Simulation summary

formula; space group; case; functional; remark; result
the gas-phase dissociation BH3(NH3) → BH3 + NH3; -; -; PBE0-D3(BJ)//ωB97X-D3(BJ); not checked against measurements; bond cleavage energy at 0 K 1.28 eV
amorphous In-Ga-Zn oxide (In:Ga:Zn = 3:1:1); -; "O atom (bonded to 4 In; 3.67 Å from the defect) at an O vacancy (charge 0; the missing O was bonded to 2 In and 2 Zn; nearest metals In at 1.8 Å, Zn at 2.0 Å, Zn at 2.1 Å, In at 2.4 Å and Zn at 3.2 Å)"; r²SCAN; "such values missed their lab check; a learned potential made the glass"; "¹⁷O C_Q -1.68 MHz; η (EFG) 0.51"
amorphous oxide with a metal composition of In:Ga:Zn = 4:2:3; -; "O atom (bonded to 1 In and 2 Ga; 2.84 Å from the defect) at an O vacancy holding one H (charge +1; as H on metal; the missing O was bonded to 2 In and 2 Zn; nearest metals In at 2.0 Å, Zn at 2.2 Å, In at 2.3 Å, Zn at 2.6 Å and In at 3.4 Å)"; r²SCAN; "such values missed their lab check; a learned potential made the glass"; "¹⁷O C_Q 5.86 MHz; η (EFG) 0.60"
gaseous RhCl2(NH2)⁺; -; doublet, cation of: amidodichlororhodium; PBE0-D3(BJ)//ωB97X-D3(BJ); -; electronic energy of the S = 3/2 state relative to the S = 1/2 state 0.33 eV
In-Zn-O in the amorphous phase (In:Zn at. ratio 1:2); -; "In atom (neighbours O at 2.09, 2.09, 2.09, 2.16 and 2.29 Å; nearest metal In at 3.22 Å; 3.16 Å from the defect) at an O vacancy holding one H (charge 0; as H on metal; the missing O was bonded to 1 In and 2 Zn; nearest metals Zn at 1.8 Å, Zn at 2.0 Å, In at 2.1 Å, In at 3.2 Å and Zn at 3.3 Å)"; LAK on r2SCAN geometries; "a learned potential made the glass; it may ionize in a larger cell; this form is never the stable one in HSE06"; "l = 0 component of the spin population in the atom's PAW augmentation sphere 0.004 electrons; p spin population ρp inside the atom's PAW sphere 0.002 electrons; atomic d spin population ρd within the PAW radius 0.001 electrons"
In-Ga-O in the amorphous phase (In:Ga at. ratio 1:1); -; O atom (bonded to 2 In and 1 Ga at 1.88 to 2.16 Å), defect-free, quenched sample 2; HSE06 on r2SCAN geometries; "such values missed their lab check; a learned potential made the glass"; ¹⁷O C_Q 4.18 MHz
the reactant complex of the gas-phase reaction Si(CH3)3(NHSi(CH3)3) + HOSiH2OSiH2OH → Si(CH3)3(OSiH2OSiH2OH) + Si(CH3)3(NH2); -; "singlet; path: proton relay through the neighboring OH; second reactant: a molecular model of a pair of neighbouring silanols; surface modeled: silica"; ωB97X-D3(BJ); -; "Si–O separation for the bond created by the reaction 3.99 angstrom; Si-O Mayer bond order (bond formed by the reaction) 0.00; H–N separation for the bond created by the reaction 1.86 angstrom; H-N Mayer bond order (bond formed by the reaction) 0.11; H–O separation for the bond created by the reaction 2.71 angstrom; H-O Mayer bond order (bond formed by the reaction) 0.00"
gaseous AlH2Br⁺; -; doublet, cation of: bromodihydridoaluminium; ωB97X-D3(BJ); -; "center-to-ligand d_min(Al–H) 1.544 angstrom; center-to-ligand d_max(Al–H) 1.677 angstrom; Al–Br interatomic distance 2.248 angstrom; smallest ∠(Br–Al–H) 71 °; maximum Br-Al-H angle 146 °; H–Al–H angle 143 °"
hexagonal La2O3; -; vanadium incorporated on the La sublattice, in its lowest form at each charge; HSE; "the supercell may bias an open shell's anisotropy; not checked against measurements"; "CTL (+1/0) referenced to the valence band edge, cell volume changed hydrostatically by -1.5% 2.989 eV; CTL (+1/0) referenced to the valence band edge, cell volume changed hydrostatically by +1.5% 3.060 eV; defect level E(+1/0) − Ev, (001) biaxial strain of -2% 3.026 eV; defect level E(+1/0) − Ev, (001) biaxial strain of +2% 2.952 eV; defect level E(+1/0) − Ev in the most stable orientation, uniaxially stressed along [100] to -1% strain 2.998 eV; defect level E(+1/0) − Ev in the most stable orientation, uniaxially stressed along [100] to +1% strain 3.015 eV"
p(2×1)-O/Mo(110) (0.5 ML, threefold hollow); -; "O atom (in CO; bonded to C) of reacted tricarbonyl(2,3-dimethylbutadiene)ruthenium (split into C8H10O2Ru (on Mo and O) and CO (on Mo)), coverage 0.89 per nm²"; r2SCAN ΔSCF on r2SCAN+rVV10 geometries; "its lab check passed, but had no case like this; other products may be lower"; binding energy Eb of the oxygen 1s level with respect to the Fermi energy after calibration to one experimental line 531.37 eV
β-Si3N4(0001) (NH2: 6.0 nm⁻², NH: 6.0 nm⁻²); -; "band of the Si-N stretch of NH2 bonded to Hf and Si (mixed with the motion of the slab's own bonds; 4 modes per cell) at the reacting site after the step N-HfCl3* + NH3 → N-HfCl2(NH2)* + HCl (earlier: HfCl4 binds at N-H and loses Cl as HCl), 1.5 nm² cell"; GGA-PBEsol; the product may have lower forms; average interatomic distance in the bonds that stretch 1.762 angstrom
cubic NiAl; Pm-3m, no. 221; 1/2[1-11](110) slip; LDA on r2SCAN geometries; not checked against measurements; unstable stacking fault energy γ_usf with in-plane relaxation also allowed 782 mJ/m²
H-terminated Si(001)-(2×1) stepped surface whose SB step edges are rebonded; -; "reaction GeH4(g) + H* → GeH3* + H2(g) (exchange with a surface group; the molecule's Ge atom gives one of its own H atoms to the leaving group, and takes the surface's) at a surface Si atom that is rebonded to a step, 4.73 nm² cell"; HSE06-D3(BJ)//r2SCAN+rVV10; not checked against measurements; "Ea from the adsorbed state 2.08 eV; ETS − E(separated reactants) 1.79 eV; barrier for the back reaction of the adsorbed products 2.19 eV; overall activation energy, largest rise from any state to a later one, with desorption included 2.08 eV"
clean TiN(100) surface; -; reaction benzaldehyde → C7H5O* + H* (by C-H scission, on the surface's metal atoms), 1.16 nm² cell, gas at 10 Pa; transition-state theory on r2SCAN+rVV10; "this method missed its lab check on sticking probabilities; the product is barely a minimum"; log10(k_rev/s⁻¹) at 250 °C 12.7
a-InGaZnO4 model prepared by cooling at 270 K/ps; -; "O atom (bonded to 2 In, 1 Ga and 1 Zn; 3.43 Å from the defect) at an O vacancy holding two H (charge 0; as two H on metals; the missing O was bonded to 1 In, 1 Ga and 2 Zn; nearest metals Ga at 1.9 Å, Zn at 2.1 Å, Zn at 3.1 Å, In at 3.3 Å and In at 3.4 Å)"; r²SCAN; "not checked against measurements; a learned potential made the glass; includes a lasting rearrangement of the glass; with the core hole its sign may differ"; "initial-state contribution to the O 1s binding energy shift from the average over O atoms in the defect-free film 0.01 eV; ΔEB(O 1s, initial state) with respect to the same site in the defect-free cell -0.04 eV"
pristine Ru(0001); -; "reaction HfCl4 → HfCl3* + Cl* at a full inhibitor layer of diethyl disulfide (bound by Et2S2 → 2 C2H5S*; 2.5 per nm²), less one molecule per cell,, 1.57 nm² cell, gas at 10 Pa"; transition-state theory on rev-vdW-DF2//r2SCAN+rVV10; "not checked against measurements; from a constrained structure, not a true saddle; the inhibitors move aside, over an unknown barrier; the product can fall back, so it assumes a further step that takes 1 s; with estimated vibrations"; "common logarithm of the net per-site reaction rate in s⁻¹ at 150 °C, competition from other reactions ignored -0.6; common logarithm of the net per-site reaction rate in s⁻¹ at 250 °C, competition from other reactions ignored -0.4; common logarithm of the net per-site reaction rate in s⁻¹ at 350 °C, competition from other reactions ignored -0.2"